Simulation summary

Q: What does r²SCAN give for Ag4BC in No. 123?
A: The lowest q = 0 optical phonon frequency ν_opt (minus sign if imaginary) is -31.83 cm^-1.

Task: estimate the PBEsol result for Ir2B3 in No. 194.
Answer: lowest q = 0 optical phonon frequency ν_opt (minus sign if imaginary) 76.21 cm^-1, basal-plane ρe-ph at 300 K 32.01 μΩ cm, c-axis resistivity due to electron-phonon scattering at 300 K 180.7 μΩ cm, dimensionless electron–phonon coupling λel-ph 0.673 and electron mean free path (EMFP) at 300 K 3.401 nm

Task: estimate the PBEsol result for chalcopyrite ZnGeP2.
Answer: lowest q = 0 optical phonon frequency ν_opt (minus sign if imaginary) 93.18 cm^-1

Q: What does MACE-MPA-0 (machine-learned potential) give for Sn2Au2Ba in No. 139 (+3% shear, axes [110] and [001])?
A: The lowest q = 0 optical phonon frequency ν_opt (minus sign if imaginary) is 36.23 cm^-1.